Compound	Symmetry	Case	Theory	Maximum n-type thermoelectric figure of merit at 600 K (κ$_L$ scaled from 300 K)
Ba$_3$AlP$_3$	Cmce, no. 64	-	derived from AMSET without the carriers' screening of phonons (r²SCAN's bands fitted to HSE06's, with spin-orbit coupling), and from the phonons' Boltzmann equation (r²SCAN)	0.19
CaIn$_2$P$_2$	P6$_3$/mmc, no. 194	-	derived from AMSET without the carriers' screening of phonons (r²SCAN's bands fitted to HSE06's, with spin-orbit coupling), and from the phonons' Boltzmann equation (r²SCAN)	0.3481
AgAlSeS	Cc	-	derived from AMSET without the carriers' screening of phonons (r²SCAN's bands fitted to HSE06's, with spin-orbit coupling), and from the phonons' Boltzmann equation (r²SCAN+rVV10)	0.5
stannite Cu$_2$HgGeS$_4$	I$\bar{4}$2m, no. 121	-	derived from AMSET without the carriers' screening of phonons (r²SCAN's bands fitted to HSE06's, with spin-orbit coupling), and from the phonons' Boltzmann equation (r²SCAN)	0.323
delafossite CuGaO$_2$	R$\bar{3}$m, no. 166	-	derived from AMSET without the carriers' screening of phonons (r²SCAN's bands fitted to HSE06's, with spin-orbit coupling), and from the phonons' Boltzmann equation (r²SCAN)	0.0172
Li$_2$PbGeS$_4$	I$\bar{4}$2m, no. 121	-	derived from AMSET without the carriers' screening of phonons (r²SCAN's bands fitted to HSE06's, with spin-orbit coupling), and from the phonons' Boltzmann equation (r²SCAN+rVV10)	0.381
CaZn2P2	P-3m1	-	derived from AMSET without the carriers' screening of phonons (r²SCAN's bands fitted to HSE06's, with spin-orbit coupling), and from the phonons' Boltzmann equation (r²SCAN)	0.3968
Ag2GeO3	P212121	-	derived from AMSET without the carriers' screening of phonons (r²SCAN's bands fitted to HSE06's, with spin-orbit coupling), and from the phonons' Boltzmann equation (r²SCAN)	0.196
Rb$_2$Zn$_3$SiAs$_4$	C222, no. 21	-	derived from AMSET without the carriers' screening of phonons (r²SCAN's bands fitted to HSE06's, with spin-orbit coupling), and from the phonons' Boltzmann equation (r²SCAN+rVV10)	0.372
chalcostibite CuSbS$_2$	Pnma, no. 62	-	derived from AMSET without the carriers' screening of phonons (r²SCAN's bands fitted to HSE06's, with spin-orbit coupling), and from the phonons' Boltzmann equation (r²SCAN+rVV10)	0.854
zinc-blende BeTe	-	-	derived from AMSET without the carriers' screening of phonons (r²SCAN's bands fitted to HSE06's, with spin-orbit coupling), and from the phonons' Boltzmann equation (r²SCAN+rVV10)	0.0468
Li$_2$MgHfS$_4$	C2/m, no. 12	temperature: 300	derived from AMSET without the carriers' screening of phonons (r²SCAN's bands fitted to HSE06's, with spin-orbit coupling), and from the phonons' Boltzmann equation (r²SCAN+rVV10)	0.16
BiPdSbO$_6$	P312, no. 149	-	derived from AMSET without the carriers' screening of phonons (r²SCAN's bands fitted to HSE06's, with spin-orbit coupling), and from the phonons' Boltzmann equation (r²SCAN)	0.0431
LaSc$_3$Se$_6$	P2$_1$/m, no. 11	-	derived from AMSET without the carriers' screening of phonons (r²SCAN's bands fitted to HSE06's, with spin-orbit coupling), and from the phonons' Boltzmann equation (r²SCAN)	0.179
wurtz-stannite Cu$_2$MgSiS$_4$	-	-	derived from AMSET without the carriers' screening of phonons (r²SCAN's bands fitted to HSE06's, with spin-orbit coupling), and from the phonons' Boltzmann equation (r²SCAN)	0.133
chalcopyrite MgSiAs$_2$	-	-	derived from AMSET without the carriers' screening of phonons (r²SCAN's bands fitted to HSE06's, with spin-orbit coupling), and from the phonons' Boltzmann equation (r²SCAN)	0.101
Mg$_2$SeS	P$\bar{4}$m2, no. 115	-	derived from AMSET without the carriers' screening of phonons (r²SCAN's bands fitted to HSE06's, with spin-orbit coupling), and from the phonons' Boltzmann equation (r²SCAN)	0.0177
Mg$_2$TeSe	R3m, no. 160	-	derived from AMSET without the carriers' screening of phonons (r²SCAN's bands fitted to HSE06's, with spin-orbit coupling), and from the phonons' Boltzmann equation (r²SCAN+rVV10)	0.0366
orthorhombic AlLiSe2	#33	-	derived from AMSET without the carriers' screening of phonons (r²SCAN's bands fitted to HSE06's, with spin-orbit coupling), and from the phonons' Boltzmann equation (r²SCAN)	0.083
Cd$_2$TeSe	R3m, no. 160	-	derived from AMSET without the carriers' screening of phonons (r²SCAN's bands fitted to HSE06's, with spin-orbit coupling), and from the phonons' Boltzmann equation (r²SCAN)	0.122
LaZn$_3$As$_3$	Pnma, no. 62	-	derived from AMSET without the carriers' screening of phonons (r²SCAN's bands fitted to HSE06's, with spin-orbit coupling), and from the phonons' Boltzmann equation (r²SCAN)	0.52
Ba$_4$In$_2$Te$_2$Se$_5$	Imm2, no. 44	temperature: 600, bands: hse06, carriers: electrons, doping: 19	derived from AMSET without the carriers' screening of phonons (r²SCAN's bands fitted to HSE06's, with spin-orbit coupling), and from the phonons' Boltzmann equation (r²SCAN)	0.243
Na$_2$SnS$_3$	Cmc2$_1$, no. 36	-	derived from AMSET without the carriers' screening of phonons (r²SCAN's bands fitted to HSE06's, with spin-orbit coupling), and from the phonons' Boltzmann equation (r²SCAN)	0.123
Cd$_5$OS$_4$	I$\bar{4}$, no. 82	temperature: 300	derived from AMSET without the carriers' screening of phonons (r²SCAN's bands fitted to HSE06's, with spin-orbit coupling), and from the phonons' Boltzmann equation (r²SCAN+rVV10)	0.086
Cd2SeS	P3m1	-	derived from AMSET without the carriers' screening of phonons (r²SCAN's bands fitted to HSE06's, with spin-orbit coupling), and from the phonons' Boltzmann equation (r²SCAN)	0.064
BaCuSiTe$_3$	Pc, no. 7	-	derived from AMSET without the carriers' screening of phonons (r²SCAN's bands fitted to HSE06's, with spin-orbit coupling), and from the phonons' Boltzmann equation (r²SCAN+rVV10)	0.76
alpha-ZnP2	P43212	-	derived from AMSET without the carriers' screening of phonons (r²SCAN's bands fitted to HSE06's, with spin-orbit coupling), and from the phonons' Boltzmann equation (r²SCAN)	0.144
AsS$_2$	P2$_1$, no. 4	-	derived from AMSET without the carriers' screening of phonons (r²SCAN's bands fitted to HSE06's, with spin-orbit coupling), and from the phonons' Boltzmann equation (r²SCAN+rVV10)	0.417
InP	-	-	derived from AMSET without the carriers' screening of phonons (r²SCAN's bands fitted to HSE06's, with spin-orbit coupling), and from the phonons' Boltzmann equation (r²SCAN+rVV10)	0.0183
AgMg$_2$AlSe$_4$	I$\bar{4}$2m, no. 121	-	derived from AMSET without the carriers' screening of phonons (r²SCAN's bands fitted to HSE06's, with spin-orbit coupling), and from the phonons' Boltzmann equation (r²SCAN+rVV10)	0.181
CaIr2P2	P3221	-	derived from AMSET without the carriers' screening of phonons (r²SCAN's bands fitted to HSE06's, with spin-orbit coupling), and from the phonons' Boltzmann equation (r²SCAN+rVV10)	0.929
chalcopyrite BeSnP$_2$	-	-	derived from AMSET without the carriers' screening of phonons (r²SCAN's bands fitted to HSE06's, with spin-orbit coupling), and from the phonons' Boltzmann equation (r²SCAN+rVV10)	0.089